DFT-r2SCAN gives Ca2BiMnO6 (space group Cmc21) a site magnetic moment (max.) of 1.47 Bohr magnetons, a saturation magnetisation μ_0M_s of 0.16 T and a ferromagnetic stabilization energy relative to the lowest competing magnetic order of 1 meV per magnetic atom.